Computed values

V2O2ClBr (space group Pmm2, No. 25) | PBE+D3(BJ) | cell volume per atom: 16.9 Å³ per atom